First-principles data

HSE06 hybrid DFT run on Zn4K2Cs2Sb3P in Cm, no. 8, +0.8% [001] uniaxial strain finished: calculated bandgap = 0.74 eV
DFT (PBEsol) run on MgCdGe2As4 in C2, I-4 order finished: calculated bandgap = 0.26 eV
HSE06 hybrid DFT run on GaTi3C in Pm-3m, no. 221, +3% (001) biaxial strain, out-of-plane dimension fixed finished: calculated bandgap = 0.00 eV
HSE06 hybrid DFT run on Al3Co6Y2B in P-6m2, no. 187, ε = -3% along [0001], all other strain components zero finished: calculated bandgap = 0.00 eV